Computed values

formula; space group; case; method; result
Cs3RbF4; Im-3m; -; rev-vdW-DF2; heat of formation -2.68 eV per atom
A15 V₃Co; -; under uniaxial strain of +3% in the [110] direction, other dimensions fixed; r²SCAN; "strain energy per atom 12.40 meV per atom; stress along the uniaxial loading direction (positive for tension) 10.43 GPa"
Zn₃CdSi₄As₆Sb₂; No. 1; -; PBEsol; effective mass of electrons 0.07 mₑ
Ge₃Si; No. 11; (001) biaxial strain, ε = +2%; Tersoff (force field); volume per atom 22.6 Å³ per atom